First-principles data

[HSE06] Si7Ge2Sn5 in Cm, neutral Si vacancy (site 1 of 7), 42-atom cell, from the pure elements (remark: doubtful: it includes the strain energy of another functional's geometry): defect formation energy = 2.12 eV
[SOGGA] In5Ga2Te5Se2 in P1, neutral Se vacancy (next to 6 In), 42-atom cell, from the pure elements (remark: doubtful: it includes the strain energy of another functional's geometry): defect formation energy = 1.58 eV
[HSE06] Mg3ZnO4 in Imm2, neutral Zn vacancy, 32-atom cell, from the pure elements (remark: doubtful: it includes the strain energy of another functional's geometry): defect formation energy = 6.78 eV
[r2SCAN+SOC] Sr2MgAg3Bi4 in P-4m2, neutral Mg interstitial, 30-atom cell, from the pure elements (remark: doubtful: it includes the strain energy of another functional's geometry): defect formation energy = 2.31 eV
[vdW-DF3-opt2] BaMg2Bi2 intermetallic in I4/mmm, tetragonal, neutral Mg-site vacancy, 45-atom cell, chemical potentials of the pure elements (remark: doubtful: it includes the strain energy of another functional's geometry): defect formation energy = 1.27 eV
[HSE06] indium gallium aluminum arsenide In2GaAl3As6 in P31m, trigonal, neutral interstitial H, 36-atom cell, chemical potentials of the pure elements (remark: doubtful: it includes the strain energy of another functional's geometry): defect formation energy = 2.26 eV
[PET-OMat-S+D3(BJ) (machine-learned potential)] In2Ga6N7As in P3m1, trigonal, neutral N-site vacancy (site 4 of 7), 48-atom cell, chemical potentials of the pure elements: defect formation energy = 2.69 eV
[r²SCAN] HfMn8Al3 intermetallic in P3m1, trigonal, neutral antisite Hf on the Al sublattice (next to 3 Al, 1 Hf and 12 Mn), 36-atom cell, chemical potentials of the pure elements (remark: doubtful): defect formation energy = -0.52 eV
[r2SCAN+SOC] titanium palladium antimonide Ti10PdSb5 in C2, monoclinic, neutral antisite Ti on the Sb sublattice (next to 2 Pd and 8 Ti), 32-atom cell, chemical potentials of the pure elements (remark: doubtful: it includes the strain energy of another functional's geometry): defect formation energy = 1.57 eV
[MACE-MPA-0 (machine-learned potential)] magnesium platinum silicide MgPt2Si2 in C2/m, monoclinic, neutral interstitial C, 30-atom cell, chemical potentials of the pure elements: defect formation energy = 2.47 eV
[PBEsol] Ti3Cr2C2N3 in R-3m, neutral Ti vacancy (next to 3 C and 3 N), 40-atom cell, from the pure elements: defect formation energy = 5.07 eV
[PET-OMAD-S (machine-learned potential)] Ga6P4SbAs in C222, neutral P-on-Ga antisite (next to 4 P), 48-atom cell, from the pure elements: defect formation energy = 2.06 eV
[r²SCAN] manganese silicide Mn8Si in I4/mmm, tetragonal, neutral antisite Si on the Mn sublattice (next to 11 Mn and 1 Si), in the manganese-rich limit, using a cell of 27 atoms (remark: doubtful: the cells may be in different spin or electronic states, so their differences needn't come from the stated change): defect formation energy = -10.38 eV
[PBEsol] lanthanum zirconium chromium nitride LaZr2CrN4 in P21/m, monoclinic, neutral Cr-site vacancy, 32-atom cell, chemical potentials of the pure elements: defect formation energy = 0.69 eV
[PBEsol] cesium potassium mercury arsenide Cs2K2HgAs2 in R-3m, rhombohedral, neutral Hg-site vacancy, 28-atom cell, chemical potentials of the pure elements: defect formation energy = 1.66 eV
[MACE-MPA-0 (machine-learned potential)] alpha-BiSeO3Cl, neutral Se interstitial, 24-atom cell, chemical potentials of the pure elements: defect formation energy = 1.56 eV
[BLYP] Hf3Si3N8 in C2, neutral Si vacancy (site 2 of 2), 28-atom cell, from the pure elements (remark: doubtful: it includes the strain energy of another functional's geometry): defect formation energy = 8.04 eV
[optB88-vdW] A15 Nb3Au, neutral Au-site vacancy, in the gold-rich limit, using a cell of 32 atoms (remark: doubtful: it includes the strain energy of another functional's geometry): defect formation energy = 3.16 eV
[HSE06] In3GaN2As2 in Cmm2, orthorhombic, neutral N-site vacancy, 32-atom cell, chemical potentials of the pure elements (remark: doubtful: it includes the strain energy of another functional's geometry): defect formation energy = 0.10 eV
[HSE06] Ag2Te2Se in P-1, triclinic, neutral interstitial H, 30-atom cell, chemical potentials of the pure elements (remark: doubtful: it includes the strain energy of another functional's geometry): defect formation energy = 0.75 eV
[r²SCAN] Hf3S5Te in P31m, trigonal, neutral antisite S on the Te sublattice, 54-atom cell, chemical potentials of the pure elements (remark: doubtful: it includes the strain energy of another functional's geometry): defect formation energy = -1.40 eV
[PBEsol] Ca3LaZn8 intermetallic in P3, trigonal, neutral Zn-site vacancy (site 3 of 4), 36-atom cell, chemical potentials of the pure elements: defect formation energy = 1.06 eV
[r²SCAN] CsNa2Bi in R-3m, neutral Bi-on-Na antisite, 32-atom cell, from the pure elements: defect formation energy = 0.88 eV
[LDA] K3TcC4N4O2 in P-1, neutral K vacancy (4-fold site), 28-atom cell, from the pure elements (remark: doubtful: it includes the strain energy of another functional's geometry): defect formation energy = 4.93 eV